DFT results

Within r2SCAN+rVV10, rhombohedral CPN3 (R-3m, no. 166) is found to have a formation energy per atom of -0.18 eV per atom.